compound; space group; system; method; remark; result
GaPt₂Ge; #26; -; r2SCAN; -; compression modulus 150 GPa
ErNa₃I₆; #5; -; r2SCAN+rVV10; -; "crystal density 4.47 g/cm3; formation energy with respect to competing phases 10 meV atom⁻¹"
MoCd7As16; I222; -; r2SCAN+rVV10; -; net magnetic moment μ 0.00 μB per atom
InCs₂AsTe; #57; -; r2SCAN+rVV10; -; net magnetic moment μ 0.00 μB per atom
Nb₃₈RuO₃₉; #47; -; r2SCAN; -; compression modulus 261 GPa
InRa₂Sb₂F; #132; (100) slab; r2SCAN+rVV10; may be polar; E_surf 0.70 J m⁻²
Hg₇TiMg₈; #25; (114) slab; r2SCAN; on the second side of (114), next to Ti; "Ea(H₂(g) dissociative adsorption, r2SCAN) 0.01 eV; activation barrier Ea for H₂(ads) dissociation calculated with the r2SCAN functional 0.38 eV; r2SCAN TS energy for H₂ dissociation relative to the gas-phase molecule and clean surface 0.01 eV"
Zr3Ru2OsB3; Amm2; -; r2SCAN; -; "crystal density 9.68 g/cm3; formation energy with respect to competing phases 51 meV atom⁻¹; E_coh per atom 7.00 eV per atom; N(EF) 0.24 per eV per atom"
Ca2GaAlO5; Ima2; -; r2SCAN; -; "G-modulus 77 GPa; Young's modulus E 198 GPa"
Ba23Sr6ZnO30; P1; -; PBE0; -; calculated bandgap 4.32 eV
Ga3Al5Ge6SiAs9; Cm; -; r2SCAN; -; "crystal density 4.49 g/cm3; formation energy with respect to competing phases 74 meV atom⁻¹; E_coh per atom 3.65 eV per atom; N(EF) 0.21 per eV per atom"
TlIO₇Se; #2; -; r2SCAN+rVV10; -; "crystal density 5.46 g/cm3; formation energy with respect to competing phases 25 meV atom⁻¹; E_coh per atom 3.23 eV per atom"